Task: estimate the r2SCAN+rVV10 result for one H2O molecule in hydrogenated amorphous silicon carbonitride (SiCN:H) with 39% H (modelled as Si36N22C28H54) (at one cell's lowest site, centred 2.33 Å from the nearest atom of the undisturbed glass, closest contact H to N 1.98 Å, at rest) (remark: the glass is a bond-switching model; for the intact gas, which may also react with the glass).
Answer: maximum guest harmonic frequency in the frozen-host approximation 3830 cm⁻¹, harmonic wavenumber ν̃ of the 2nd highest guest mode in a rigid glass matrix 3510 cm⁻¹, 3rd highest harmonic frequency from the guest-only partial Hessian 1600 cm⁻¹, 4th highest guest harmonic frequency in the frozen-host approximation 620 cm⁻¹, 5th highest guest harmonic frequency in the frozen-host approximation 400 cm⁻¹ and 6th highest guest harmonic frequency in the frozen-host approximation 190 cm⁻¹

Task: estimate the RPBE-D3//r2SCAN+rVV10 result for XeF2 adsorbed on bare monoclinic HfO2(-111) (coverage 0.76 per nm², intact) (remark: not checked against measurements; at best metastable, as a reacted form is lower in r2SCAN+rVV10).
Answer: adsorption energy E_ads (negative = exothermic) -0.65 eV

Task: estimate the r2SCAN + Boltzmann transport with a constant mean free path result for monoclinic Sc3OsC4 (C2/m) (r2SCAN structure, axes b < c < a) (remark: not checked against measurements).
Answer: transverse Lorentz-force magnetoresistance Δρ/ρ (mean over three axes, B × MFP = 100 T nm) 2.2 %, transverse Lorentz-force magnetoresistance Δρ/ρ (mean over three axes, B × MFP = 1000 T nm) 58 %, longitudinal orbital MR (three-axis average, field × mean free path = 100 T nm) 1.3 % and longitudinal orbital MR (three-axis average, field × mean free path = 1000 T nm) 21 %

Task: estimate the DFT-r2SCAN result for an In atom (bonded to 6 O; 3.17 Å from the defect) at interstitial H (charge -1; as a hydroxyl; nearest metals In at 2.6 Å, In at 2.7 Å, In at 2.8 Å, In at 2.9 Å and In at 2.9 Å) in amorphous In-Zn oxide (In:Zn = 5:1) (remark: such values missed their lab check, which had only other elements; a learned potential made the glass; it may ionize in a larger cell; metals trap two of the electrons, and in HSE06 such forms are almost never as stable as charge +1; includes a lasting rearrangement of the glass).
Answer: ¹¹⁵In quadrupolar coupling constant C_Q -239 MHz and quadrupolar asymmetry parameter η_Q 0.44

Task: estimate the r2SCAN on r2SCAN+rVV10 geometries result for a Ge atom (in GeH; bonded to H, and to 3 Co of the surface) of reacted GeH4 (split into GeH (on Co) and 3 × H (on Co)) on pristine cobalt (0001) substrate (coverage 1.19 per nm²) (remark: other products may be lower).
Answer: atoms-in-molecules (AIM) charge on Ge in the ground state 0.40 e, Bader charge of Ge with the core hole (hole charge included) 0.03 e, site-resolved Ge spin moment in the electronic ground state -0.13 μ_B, local spin moment m_s(Ge) with the core hole present 0.02 μ_B and increase in the adsorbate's Bader electron population with the core hole (an overestimate of the charge transfer) 1.28

Task: estimate the DFT-r2SCAN result for the (104)[010] symmetric tilt grain boundary in C11b MoSi2.
Answer: minimum Mo-Mo distance 2.99 angstrom, closest Mo-Si approach 2.31 angstrom and minimum Si-Si distance 2.38 angstrom

Task: estimate the harmonic transition-state theory on RPBE//rev-vdW-DF2 result for the elementary step Si2H6* → SiH3SiH2* + H* on O-covered Mo(110) with 10.7 preadsorbed O atoms per nm² (1.12 nm² cell) (remark: the layer has a lower arrangement that the search missed; the barrier may be too low, as DFT didn't follow the whole path; any barrier to entering the layer is left out).
Answer: log10 of the reactive sticking probability at 300 °C, assuming no blocking by the layer -10.3

Task: estimate the harmonic transition-state theory on rev-vdW-DF2 result for the reaction CuI* + Zn* → ZnI* + Cu* on Cu(111) (remark: this method missed its lab check on barriers; no saddle, and the path may rise further).
Answer: log10(k_f/s⁻¹) at 200 °C, per site at unit coverages 10.6, log10(k_f/s⁻¹) at 300 °C, per site at unit coverages 11.1, log10(k_f/s⁻¹) at 400 °C, per site at unit coverages 11.4 and log10(k_rev/s⁻¹) at 300 °C, per site at unit coverages 13.1

Q: What does transition-state theory on r2SCAN+rVV10 give for the reaction Si2H6(g) → SiH3* + SiH3* (dissociative adsorption; the two halves go to facing atoms of two dimer rows) at whichever two nearby dimer atoms give the lowest path (bare Si and bare Si) on clean Si(001)-(2×1) under +3.0% biaxial strain (2.51 nm² cell) (remark: this method missed its lab check on barriers; a bare dimer is flat rather than buckled in some state; a barrierless path may exist; a spin crossing wasn't calculated; on this stretched face a flat dimer may be lower)?
A: The log rate (base 10, s⁻¹ per free site) with the gas at 1 Torr as the initial state, at 400 °C is 2.8, the log rate (base 10, s⁻¹ per free site) with the gas at 1 Torr as the initial state, at 600 °C is 2.8, the log rate (base 10, s⁻¹ per free site) with the gas at 1 Torr as the initial state, at 800 °C is 2.8, the log rate (base 10, s⁻¹ per free site) with the gas at 1 Torr as the initial state, at 1000 °C is 2.8, the log10(k/s⁻¹) from the adsorbed state at 400 °C is 9.1 and the log10(k/s⁻¹) from the adsorbed state at 600 °C is 10.0.

Q: What does DFT-r2SCAN give for C interstitial at the (111) CTB in cubic Ru (Fm-3m)?
A: The carbon Bader net charge at the most energetically favourable site within the fault is -0.89 e, the d_min(C–X) at the minimum-energy site in the fault, X = any neighbouring atom is 1.967 angstrom, the Bader charge on C in the bulk-like region far from the fault is -0.90 e, the C nearest-neighbour distance far from the fault plane is 2.016 angstrom and the ΔV_rel at a site remote from the fault plane is 7.2 Å3.

Task: estimate the r2SCAN+SOC result for YGe3 (Cmcm) (r2SCAN structure, axes c < a < b).
Answer: product of bulk resistivity and electron mean free path for current along a, with constant mean free path 12.8 ×10⁻¹⁶ Ω m², ρλ along the b axis at constant λ 41.8 ×10⁻¹⁶ Ω m², product of bulk resistivity and electron mean free path for current along c, with constant mean free path 12.2 ×10⁻¹⁶ Ω m² and ratio λ/⟨σ⟩ of mean free path to direction-averaged conductivity (constant λ) 16.3 ×10⁻¹⁶ Ω m²

Task: estimate the r2SCAN-D4//ωB97X-D3(BJ) result for the gas-phase dissociative ionization e⁻ + BH3(NH3) → BH3 + NH3⁺ + 2 e⁻ (remark: not checked against measurements).
Answer: thermodynamic threshold (T = 0 K) 11.17 eV

Q: What does r2SCAN ΔSCF give for an O atom (neighbours Zn at 1.84 Å (which has 3 O), In at 2.09 Å (6 O), In at 2.11 Å (6 O); 3.0 Å from the defect) at an O vacancy (charge 0; the missing O was bonded to 1 In, 1 Ga and 2 Zn; nearest metals Ga at 1.7 Å, In at 1.8 Å, Zn at 2.5 Å, Zn at 2.6 Å and Ga at 3.4 Å) in amorphous InGaZnO4 generated with a cooling rate of 270 K/ps (remark: not checked against measurements; a learned potential made the glass)?
A: The E_B(O 1s) − ⟨E_B(O 1s, defect-free film)⟩ is -0.67 eV.

Task: estimate the optB88-vdW//rev-vdW-DF2 result for the reaction CHCHC* → CHCC* + H* on Al-terminated Al3Ta(110) (remark: not checked against measurements).
Answer: reaction energy for separately adsorbed reactants and products 0.35 eV

Q: What does optB86b-vdW on r2SCAN geometries give for copper impurity atoms dissolved in cubic Ta (Im-3m) (remark: the same calculation in r2SCAN missed its lab check)?
A: The equilibrium activation energy for diffusion by the interstitial mechanism, relative to its most stable site is 3.03 eV.

Task: estimate the DFT-r2SCAN result for wurtzite GaN with Zn on 16.7% of the cation sites and Nb on 8.33% of the cation sites (stress-free, one quasi-random Ga36Zn8Nb4N48 cell, single domain) (remark: not checked against measurements).
Answer: elastic constant C11 315 GPa, elastic constant C12 130 GPa, elastic constant C13 101 GPa, elastic constant C33 336 GPa and elastic constant C44 82 GPa

Q: What does rev-vdW-DF2 give for a 6-atom Sn cluster on bare MgO(100) (lowest form found, unreacted with the surface) (remark: the same calculation in r2SCAN+rVV10 missed its lab check; the program warned about an electronic state)?
A: The E_b/n relative to isolated gas-phase atoms (positive = bound) is 2.82 eV.

Task: estimate the RPBE result for the (30-34) twin boundary in WC-type TaN (remark: not checked against measurements; a lower structure may exist).
Answer: interfacial energy of the grain boundary 2.218 J/m^2

Task: estimate the B2GP-PLYP-D3(BJ)//ωB97X-D3(BJ) result for the gas-phase dissociative electron attachment e⁻ + InMe(OAc) → InMe⁻ + OAc (remark: not checked against measurements).
Answer: thermodynamic threshold (T = 0 K) 2.74 eV

Q: What does ωB97X-D3(BJ) give for the reactant complex of the gas-phase ligand exchange Rh(CH2CHCH2)(CO)2 + Al(CH3)3 → Rh(CH3)(CO)2 + Al(CH2CHCH2)(CH3)2 (singlet)?
A: The distance between the Rh and C atoms whose bond is broken in the reaction is 2.16 angstrom, the Rh-C Mayer bond order (bond broken by the reaction) is 1.68, the distance between the Al and C atoms whose bond is broken in the reaction is 1.98 angstrom, the Al-C Mayer bond order (bond broken by the reaction) is 1.06, the d(Rh–C) for the bond formed by the reaction is 3.55 angstrom and the rhodium-carbon bond order from Mayer analysis for the bond that the reaction forms is 0.00.

Task: estimate the r2SCAN+rVV10//rev-vdW-DF2 result for orthorhombic W2C (remark: not checked against measurements).
Answer: formation enthalpy -0.02 eV atom⁻¹
As measured, W2C (P-3m1) has a formation enthalpy of -26.4 kJ/mol (298 K).

Task: estimate the ωB97X-D3(BJ) result for gaseous OsCl3 (name: osmium trichloride).
Answer: shortest center-to-ligand Os-Cl distance 2.166 angstrom, maximum Os–Cl distance (central atom to ligand) 2.216 angstrom, smallest angle between two Os–Cl bonds at the same Os atom 105 ° and widest Cl–Os–Cl angle 149 °

Q: What does r2SCAN-D4//ωB97X-D3(BJ) give for the gas-phase dissociative electron attachment e⁻ + Ir(NMe2) → Ir + NMe2⁻ (remark: not checked against measurements)?
A: The thermodynamic threshold (T = 0 K) is 2.53 eV.

Task: estimate the scalar-relativistic PBE0 result for an isolated Li⁰–Br⁰ atom pair (lowest electronic state found, classical scattering by the repulsive part of the potential, by centre-of-mass energy) (remark: not checked against measurements).
Answer: σ_m at 100 eV 1.88 Å², σ_m at 300 eV 0.939 Å², σ_m at 1000 eV 0.376 Å² and σ_m at 3000 eV 0.138 Å²

Task: estimate the a collision-limit estimate on ωB97M-V//PBE0-D3(BJ) result for the gas-phase reaction [Hf(OMe)4]2 → 2 Hf(OMe)4 (remark: not checked against measurements).
Answer: log10(k∞,max/s⁻¹) at 200 °C 2.2, log10(k∞,max/s⁻¹) at 300 °C 5.0 and log10(k∞,max/s⁻¹) at 400 °C 6.9

Q: What does r2SCAN+rVV10 give for a slab model of the tetragonal Hf0.5Zr0.5O2 (112) surface (P42/nmc, free-standing, 6 cation layers) (indexed on a 3.6 × 3.6 × 5.2 Å cell, Hf and Zr in alternate planes, bare) (remark: not checked against measurements; the film left that phase as it relaxed, and what it became depends on the search)?
A: The interlayer separation Δz between cation planes 1 and 2 (plane 1 at the surface, two-face average) is 1.285 angstrom, the interlayer separation Δz between cation planes 2 and 3 (plane 1 at the surface, two-face average) is 2.255 angstrom and the interlayer separation Δz between cation planes 3 and 4 (plane 1 at the surface, two-face average) is 1.429 angstrom.

Task: estimate the DFT-r2SCAN result for the C_{Si}-O_{i} associate in α-quartz SiO2 (P3221) (charge 0, C1 symmetry, local vibrational mode: the 4th highest of 5, in a phonon gap) (remark: its lab check passed, but had no case like this).
Answer: harmonic frequency 930 cm⁻¹, harmonic vibrational wavenumber after ¹²C → ¹³C isotopic substitution of the defect's C 922 cm⁻¹ and harmonic wavenumber after ¹⁶O → ¹⁸O isotopic substitution of the defect's oxygen 928 cm⁻¹

Q: What does PBEsol on r2SCAN geometries give for copper interstitial in amorphous Zn2SiO4 (charge -1, Fermi level at mid-gap, mean over cells' lowest sites) (remark: not checked against measurements; a learned potential made the glass)?
A: The insertion energy relative to bulk Cu is 2.55 eV and the insertion energy relative to an isolated Cu atom is -1.53 eV.

Q: What does HSE06 (partly with r2SCAN force constants) + T-matrix and Boltzmann transport give for the S_{O} defect in corundum (Al2O3) (neutral, 1e20 defects/cm³, averaged over directions) (remark: the same calculation in r2SCAN missed its lab check)?
A: The κ_lat(200 K) is 56.4 W m⁻¹ K⁻¹, the κ_lat(400 K) is 22.9 W m⁻¹ K⁻¹ and the κ_lat(600 K) is 15.1 W m⁻¹ K⁻¹.

Q: What does rev-vdW-DF2 give for scission of CH3N(CH)CHCHN(CH2)CH2* into CH3N(C)CHCHN(CH2)CH2* and H* on the (100) face of the δ phase of Ni2Si terminated by Ni (axes b < a < c) (remark: this method missed its lab check)?
A: The E_TS − E_IS, with the adsorbed reactant as initial state is 0.90 eV.

Q: What does ωB97M(2)//PBE0-D3(BJ) give for the gas-phase reaction Cu(acac)2 → Cu(acac) + acac (acac: acetylacetonate) (remark: not checked against measurements)?
A: The reaction enthalpy Δ_rH at T = 298 K is 273.1 kJ mol⁻¹.

Task: estimate the LC-ωPBE-D3(BJ)/SMD//B3LYP-D4 with no outer waters result for the aqueous conversion of [Cu(H3SiO4)(H2O)] (linear, singlet, ligand bound by 1 O, protonated at O ×3) to [Cu(H3SiO4)(H2O)2] (T-shaped, singlet, ligand bound by 1 OH, protonated at O ×2 and coordinated O) (balanced by liquid water; ligand, in any protonation state: silicate) (remark: not checked against measurements).
Answer: standard ΔG at 25 °C 38.1 kJ mol⁻¹